First-principles data

VMn3Rh4 (Pmmm) was studied in DFT (r2SCAN), where its hyperbolic window width equals 0.00 eV and its average imaginary part of the interband relative permittivity (800–2500 nm) equals 45.